Calculated properties

## InSb(110) clean surface, reaction PH3(g) → PH2* + H* (dissociative adsorption; PH2 goes to the In atom and H to the Sb atom) at two bonded surface atoms (bare In and bare Sb), 1.80 nm² cell
r2SCAN+rVV10 results
P-In distance at the transition state (a bond that the reaction forms): 2.58 Å
H-Sb distance at the transition state (a bond that the reaction forms): 1.90 Å
P-H distance at the transition state (a bond that the reaction breaks): 1.89 Å
lower bound on the transition state's imaginary frequency: 756 cm-1